Computed values

3R-MoS2 (space group R3m), sheet, 1 layer
functional: vdW-DF2
cleavage energy: 0.33 J/m^2

Ga$_{2}$TeSe (space group R3m, No. 160), 2D sheet, 2-layer slab
functional: PET-MAD-S 1.6+D3(BJ) (machine-learned potential)
cleavage energy: 0.30 J/m^2